Calculated properties

r2SCAN+U run on orthorhombic Li2FeSiO4 (Pmn21, no. 31), at 300 kelvin finished: lattice thermal conductivity = 9.9 W/(m K), isotopically pure lattice thermal conductivity = 10 W/(m K), lattice thermal conductivity in 100 nm grains = 5.9 W/(m K), lattice thermal diffusivity = 3.6 mm²/s, isochoric heat capacity = 2.76 MJ/(m³ K), heat capacity weighted anharmonic linewidth percent of frequency = 1.4
r2SCAN with spin–orbit coupling run on hexagonal La3CuSnSe7 (P63, no. 173), positive charge carriers (holes) finished: Seebeck coefficient at 900 K (doping 1e+18 per cm³) = 685 μV/K, Seebeck coefficient at 900 K (doping 1e+19 per cm³) = 488 μV/K, Seebeck coefficient at 900 K (doping 1e+20 per cm³) = 292 μV/K, Seebeck coefficient at 900 K (doping 1e+21 per cm³) = 105 μV/K